With HSE06 on r2SCAN geometries, we obtain for an In atom (bonded to 6 O; 3.94 Å from the defect) at an O vacancy holding two H (charge +2; as one H on metal and a hydroxyl; the missing O was bonded to 4 In; nearest metals In at 2.1 Å, In at 2.1 Å, In at 2.4 Å, In at 2.6 Å and In at 3.5 Å) in non-crystalline In2O3 (remark: such values missed their lab check, which had only other elements; a learned potential made the glass) a quadrupole coupling C_Q of ¹¹⁵In of -124 MHz.
With r2SCAN with a full core hole, we obtain for an O atom (neighbours Zn at 1.94 Å (which has 4 O), Zn at 1.97 Å (4 O), Zn at 2.00 Å (4 O), In at 2.19 Å (4 O); 3.15 Å from the defect) at an O vacancy (charge 0; the missing O was bonded to 1 In and 3 Zn; nearest metals Zn at 1.6 Å, In at 1.6 Å, Zn at 2.2 Å, Zn at 2.8 Å and In at 3.3 Å) in amorphous In-Zn mixed oxide with a molar In-to-Zn ratio of 1:2 (1 eV broadening, energies calibrated against the measured ZnO peak) (remark: such values missed their lab check; a learned potential made the glass; it may ionize in a larger cell) an onset of the O K-edge absorption (where the cross-section reaches 0.25 Mb) of 531.90 eV, a centroid of the O K-edge absorption (over 528 to 548 eV) of 538.55 eV, a peak energy of the O K-edge absorption (1st of 3 peaks) of 534.4 eV, a peak energy of the O K-edge absorption (2nd of 3 peaks) of 537.1 eV and a peak energy of the O K-edge absorption (3rd of 3 peaks) of 538.6 eV.